Computed values

Compound, Symmetry, Case, Method, VBM depth below vacuum [eV]
Cl4CsH2Rb(100), "I422, #97", 10.7 Å thick, HISS+SOC, 8.17
B2NP, P-4m2, "(100) surface, 13.0 Å film", HSE06, 5.44
MgO6Sc2Sn, -, "thin film exposing the (10-10) face, slab thickness of about 9 Å, surface indexed in the ordered cell", r²SCAN, 5.53
Cd4HgSe2Te3(010), "R3m, #160", 4.5 Å thick, r²SCAN+D3(BJ), 5.65